crystal	system	functional	remark	birefringence (extraordinary less ordinary index)
CdI2-type MgBr2	ε_biax = -1% in the (0001) plane	PBE+D3(BJ)	doubtful	-0.092